Formula & Case & Functional & Remark & Change in adsorption energy from the clean surface (positive if weaker) [eV] \\
\hline
AlH3(N(CH3)3) adsorbed on Al/Ni-terminated NiAl(110) precovered with 3.7 (Cp) per nm² & 1.64 nm² cell & RPBE//rev-vdW-DF2 & the same calculation in rev-vdW-DF2 missed its lab check on clean surfaces; the layer rearranges into a higher form than its reference, and a lower one may exist; the clean surface's cell may differ in width & 1.18 \\
N2H4 on Cp-precovered Ir(111) (1.9 Cp/nm²) & lateral cell area: 1.61 nm² & optB88-vdW//rev-vdW-DF2 & the same calculation in rev-vdW-DF2 missed its lab check on clean surfaces; the layer has a lower arrangement that the search missed; the clean surface's cell may differ in width & 0.26 \\